Computed values

Formula & Space group & Case & Functional & Remark & Direct multiphonon capture cross-section at 300 K (hole capture at charge +1) [cm²] \\
\hline
monoclinic HfO2 & P21/c & Li on Hf's site, net spin 3 μB at charge +2 and 2 μB at charge +1 & DD-r²SCAN + one-dimensional multiphonon theory with HSE06 coupling & the same atoms are lower as another defect; the spin is unsure; the host also self-traps holes; from an extrapolated curve; such values missed their lab check badly, and real capture can be far faster & 6.9e-17 \\